DFT results

hexagonal BaSr2Ag6 intermetallic (P6/mmm) by GGA-PBEsol → formation energy -0.2 eV/atom
trigonal CoNiW2P4 (cobalt nickel tungsten phosphide) (P-3m1), neutral W monovacancy, 32-atom host supercell by GGA-PBEsol → density of states within about 0.4 eV of the Fermi level 0.353 states/eV per atom
La2Pd6In (P-3m1), (10-11) surface, 11.6 Å film by SG4 → calculated band gap 0.0 eV
cubic YScInAl intermetallic (F-43m), neutral Y monovacancy, 32-atom host supercell by r²SCAN+D3(BJ)-ATM+SOC → density of states within about 0.4 eV of the Fermi level 0.557 states/eV per atom
rhombohedral In3Bi3S8 (indium bismuth sulfide) (R-3m) by r²SCAN → density 5.422 g/cm³, mean distance to the nearest neighbour 2.649 Å, lattice constant a 8.170 Å, lattice constant c 19.51 Å, mean distance from S to its 4 nearest neighbours 2.754 Å
tetragonal Ta3Nb2Au intermetallic (P4/mmm), (101) face, d_slab = 12.6 Å by GGA-PBEsol → density of states within about 0.2 eV of the Fermi level 0.968 states/eV per atom
rhombohedral Ge2SiN4 (R3m), substitutional Ga on the Si site (4-fold site), on 1 of 4 sublattice sites by GGA-PBEsol → substitution energy 2.5 eV
tetragonal LaRh2Si2N (I4/mmm) by r²SCAN → volume 16 Å³/atom
CaCr2HfO6 (R3) by HSE → calculated widest gap near the Fermi level 4.488 eV, calculated gap between filled and empty levels 4.488 eV, largest spin moment on one atom 2.579 μB
cubic NaLuPd6O8 (sodium lutetium palladium oxide) (Pm-3) by HSE → calculated widest gap near the Fermi level 0.525 eV, calculated gap between filled and empty levels 0.525 eV
monoclinic Pt7Ag5 intermetallic (P2/m) by PET-OMAD-S (machine-learned potential) → formation energy 0.0 eV/atom
MoPd6Al (P4/mmm), Ta substituting for Mo, 1 in 4 by rMS-RPBEl → density of states within about 0.4 eV of the Fermi level 0.511 states/eV per atom, spin polarisation near the Fermi level 30.42 %, net spin moment of the cell 3.24 μB, largest spin moment on one atom 1.043 μB
fergusonite LaNbO4 (C2/c), Lu substituting for La, 1 in 4 by r²SCAN → substitution energy 0.4 eV
monoclinic Pt4Ni3Ga intermetallic (C2/m) by PBEsol+DMFT → largest lasting moment of a d shell in the paramagnet 0.373 μB, largest instantaneous moment of a d shell 1.061 μB
MgZnIn (P-6m2), (11-20) surface, 11.6 Å film by HSE → work function 4.1 eV
tetragonal Au4Ag intermetallic (I4/mmm), neutral Ag interstitial, Ag-rich limit, 25-atom supercell by r²SCAN+SOC (remark: doubtful: it includes the strain energy of another functional's geometry) → formation energy 3.2 eV
rock-salt ZrC (Fm-3m), S substituting for C, 1 in 16 by r²SCAN → lattice constant a 4.747 Å, mean distance from the doped site to its 6 nearest neighbours 2.499 Å, change in volume per atom 2.265 %
LaTi2B2 (Fmmm) by PBEsol+DMFT → largest lasting moment of a d shell in the paramagnet 0.175 μB, largest instantaneous moment of a d shell 1.585 μB, mass enhancement of the quasiparticles 1.159
SrLaRu2Si2 (P4mm) by HSE03+SOC → density of states within about 0.4 eV of the Fermi level 0.530 states/eV per atom
MgSnAt4, nanosheet by HSE → electron affinity 3.3 eV
trigonal SrBi2O6 (strontium bismuth oxide) (P-31m), (11-20) face, d_slab = 8.4 Å by GGA-PBEsol → electron affinity 6.2 eV
BaRh2Zn2 (I4/mmm), neutral Ba vacancy, 25-atom cell, from the pure elements by PET-MAD-S 1.6 (machine-learned potential) → formation energy 3.2 eV
hexagonal Zr3GeN2 (P63/mmc), neutral N-on-Ge antisite, 36-atom host supercell by HISS → density of states within about 0.4 eV of the Fermi level 0.303 states/eV per atom
tetragonal LaRhNiAl2 intermetallic (P4/nmm), (100) face, d_slab = 8.5 Å by BEEF-vdW → density of states within about 0.2 eV of the Fermi level 0.804 states/eV per atom
hexagonal W2N3 (tungsten nitride) (P63/mmc), nanosheet, 1-layer slab by HSE12s → work function 7.6 eV
monoclinic Zr4BTe4 (C2/m), substitutional P on the Te site (4-fold site), on 1 of 12 sublattice sites by HSE → density of states within about 0.4 eV of the Fermi level 0.285 states/eV per atom
tetragonal HfTaGe (hafnium tantalum germanide) (P4/nmm), (101) face, d_slab = 10.2 Å by rev-vdW-DF2 → work function 3.6 eV
tetragonal Cs2HgSnTe4 (cesium mercury tin telluride) (I-42m) by r²SCAN → electron effective mass 0.35 m_e
TiRu2NiAl2 (P4mm), Hf substituting for Ti, 1 in 4 by rev-vdW-DF2 (remark: doubtful: it includes the strain energy of another functional's geometry) → substitution energy 0.2 eV
HfSc3Zn2Al6 (R3m) by PET-OMAD-S (machine-learned potential) → formation energy -0.5 eV/atom
CrB-type YSi, (001) face, d_slab = 17.1 Å by LDA → work function 3.4 eV
Zr4NbPd3 (P4/mmm), (110) surface, 4.8 Å film by r²SCAN+D3(BJ) → surface energy 1.9 J/m2